r²SCAN gives WMnRuAl intermetallic [F-43m] a ΔH<sub>f</sub> of -0.27 eV atom⁻¹.

r2SCAN+rVV10 predicts that KSr2AcS4 [P2/m] has a ΔH<sub>f</sub> of -2.30 eV atom⁻¹.

r²SCAN predicts that BaPdAuGa2 [P4/nmm] has a ΔH<sub>f</sub> of -0.64 eV atom⁻¹.

r2SCAN+rVV10 gives RbCu2ICl2 [P21/m] a ΔH<sub>f</sub> of -1.05 eV atom⁻¹.

r²SCAN gives Ti<sub>5</sub>VNi<sub>4</sub> intermetallic [Pmma] a ΔH<sub>f</sub> of -0.29 eV atom⁻¹.

r2SCAN+rVV10 predicts that thallium neptunium bromide (TlNpBr<sub>4</sub>) [C2/c] has a ΔH<sub>f</sub> of -1.54 eV atom⁻¹.

r²SCAN gives Fe<sub>5</sub>Ir<sub>7</sub> intermetallic [Cmmm] a ΔH<sub>f</sub> of -0.06 eV atom⁻¹.

r2SCAN+U predicts that CaUGe2O7 [C2] has a ΔH<sub>f</sub> of -2.69 eV atom⁻¹.